{"formula": "ordered Mg4In0.5Ga2.5", "sg": "I-4", "xc": "r²SCAN", "reflectance (450 nm) [%]": 82, "reflectance (550 nm) [%]": 83, "reflectance (633 nm) [%]": 83, "reflectance (650 nm) [%]": 83}
{"formula": "Ce2CrIrP2O2", "sg": "P-4m2", "xc": "r²SCAN", "reflectance (450 nm) [%]": 30, "reflectance (550 nm) [%]": 33, "reflectance (633 nm) [%]": 34, "reflectance (650 nm) [%]": 35}
{"formula": "HfTa2Cr8Al", "sg": "P3m1", "xc": "r²SCAN", "reflectance (450 nm) [%]": 62, "reflectance (550 nm) [%]": 61, "reflectance (633 nm) [%]": 61, "reflectance (650 nm) [%]": 61}
{"formula": "Zn2GaAl8", "sg": "C2/m", "xc": "r²SCAN", "reflectance (450 nm) [%]": 90, "reflectance (550 nm) [%]": 88, "reflectance (633 nm) [%]": 85, "reflectance (650 nm) [%]": 83}
{"formula": "ZrPd6Ag", "sg": "P4/mmm", "xc": "r²SCAN", "reflectance (450 nm) [%]": 61, "reflectance (550 nm) [%]": 66, "reflectance (633 nm) [%]": 55, "reflectance (650 nm) [%]": 53}
{"formula": "CaCoRuB2", "sg": "I-4m2", "xc": "r²SCAN", "reflectance (450 nm) [%]": 32, "reflectance (550 nm) [%]": 40, "reflectance (633 nm) [%]": 36, "reflectance (650 nm) [%]": 36}
{"formula": "Fe5Ir", "sg": "P4/mmm", "xc": "r²SCAN", "reflectance (450 nm) [%]": 51, "reflectance (550 nm) [%]": 52, "reflectance (633 nm) [%]": 53, "reflectance (650 nm) [%]": 54}
{"formula": "Sc4Mg5Pd2", "sg": "P2/m", "xc": "r²SCAN", "reflectance (450 nm) [%]": 50, "reflectance (550 nm) [%]": 56, "reflectance (633 nm) [%]": 60, "reflectance (650 nm) [%]": 61}
{"formula": "CrV2O6", "sg": "P42/mnm", "xc": "r2SCAN+U", "reflectance (450 nm) [%]": 21, "reflectance (550 nm) [%]": 21, "reflectance (633 nm) [%]": 24, "reflectance (650 nm) [%]": 23}
{"formula": "Sc6As2PTe3", "sg": "C2/m", "xc": "r²SCAN", "reflectance (450 nm) [%]": 33, "reflectance (550 nm) [%]": 33, "reflectance (633 nm) [%]": 33, "reflectance (650 nm) [%]": 33}
{"formula": "TiCo4In", "sg": "F-43m", "xc": "r²SCAN", "reflectance (450 nm) [%]": 56, "reflectance (550 nm) [%]": 58, "reflectance (633 nm) [%]": 62, "reflectance (650 nm) [%]": 62}
{"formula": "ordered ZrGa1.5Al1.5", "sg": "Pmmm", "xc": "r²SCAN", "reflectance (450 nm) [%]": 52, "reflectance (550 nm) [%]": 47, "reflectance (633 nm) [%]": 52, "reflectance (650 nm) [%]": 53}
{"formula": "CaYIn2", "sg": "P4/mmm", "xc": "r²SCAN", "reflectance (450 nm) [%]": 64, "reflectance (550 nm) [%]": 62, "reflectance (633 nm) [%]": 59, "reflectance (650 nm) [%]": 59}
{"formula": "LaYAuSi3", "sg": "Fmmm", "xc": "r²SCAN", "reflectance (450 nm) [%]": 45, "reflectance (550 nm) [%]": 48, "reflectance (633 nm) [%]": 53, "reflectance (650 nm) [%]": 53}
{"formula": "La2NiRhBi4", "sg": "P-4m2", "xc": "r2SCAN+rVV10", "reflectance (450 nm) [%]": 41, "reflectance (550 nm) [%]": 49, "reflectance (633 nm) [%]": 52, "reflectance (650 nm) [%]": 53}
{"formula": "CdBi2", "sg": "Pnnm", "xc": "r2SCAN+rVV10", "reflectance (450 nm) [%]": 58, "reflectance (550 nm) [%]": 66, "reflectance (633 nm) [%]": 67, "reflectance (650 nm) [%]": 67}
{"formula": "Ba2Rh12Si7", "sg": "P-6", "xc": "r²SCAN", "reflectance (450 nm) [%]": 51, "reflectance (550 nm) [%]": 54, "reflectance (633 nm) [%]": 56, "reflectance (650 nm) [%]": 56}
{"formula": "LiErSn", "sg": "P63mc", "xc": "r²SCAN", "reflectance (450 nm) [%]": 40, "reflectance (550 nm) [%]": 50, "reflectance (633 nm) [%]": 55, "reflectance (650 nm) [%]": 54}
{"formula": "CaAgIn5", "sg": "P4/mmm", "xc": "r²SCAN", "reflectance (450 nm) [%]": 70, "reflectance (550 nm) [%]": 75, "reflectance (633 nm) [%]": 78, "reflectance (650 nm) [%]": 78}
{"formula": "Mg2Ag4Ga5", "sg": "Immm", "xc": "r²SCAN", "reflectance (450 nm) [%]": 75, "reflectance (550 nm) [%]": 76, "reflectance (633 nm) [%]": 74, "reflectance (650 nm) [%]": 73}
{"formula": "Mn2TiGe", "sg": "Fm-3m", "xc": "r²SCAN", "reflectance (450 nm) [%]": 50, "reflectance (550 nm) [%]": 48, "reflectance (633 nm) [%]": 54, "reflectance (650 nm) [%]": 55}
{"formula": "Y4CuZn3", "sg": "P4/mmm", "xc": "r²SCAN", "reflectance (450 nm) [%]": 45, "reflectance (550 nm) [%]": 47, "reflectance (633 nm) [%]": 48, "reflectance (650 nm) [%]": 48}
{"formula": "Ca2Ni", "sg": "C2/m", "xc": "r2SCAN+rVV10", "reflectance (450 nm) [%]": 57, "reflectance (550 nm) [%]": 57, "reflectance (633 nm) [%]": 58, "reflectance (650 nm) [%]": 58}
{"formula": "ZrPt5Sb", "sg": "P4/mmm", "xc": "r²SCAN", "reflectance (450 nm) [%]": 67, "reflectance (550 nm) [%]": 63, "reflectance (633 nm) [%]": 55, "reflectance (650 nm) [%]": 54}